Task: estimate the r²SCAN result for PtZr8As4Te8 [R-3m].
Answer: density ρ 7.09 g/cm³, energy relative to competing phases 63 meV atom⁻¹, cohesive energy (E_coh) 4.95 eV/atom and DOS at the Fermi level 0.39 per eV per atom

Task: estimate the r²SCAN+rVV10 result for YPb₆Te₇ [R3̄].
Answer: density ρ 7.74 g/cm³, energy relative to competing phases 58 meV atom⁻¹, cohesive energy (E_coh) 3.50 eV/atom and DOS at the Fermi level 0.51 per eV per atom

Task: estimate the r²SCAN result for Ir5Sn4Po2 [P-3m1].
Answer: density ρ 12.85 g/cm³, energy relative to competing phases 45 meV atom⁻¹, cohesive energy (E_coh) 4.97 eV/atom and DOS at the Fermi level 0.46 per eV per atom

Q: What does r²SCAN give for CuPd₂ [P6₃/mmc]?
A: The density ρ is 10.98 g/cm³, the energy relative to competing phases is 28 meV atom⁻¹, the cohesive energy (E_coh) is 4.08 eV/atom and the DOS at the Fermi level is 1.05 per eV per atom.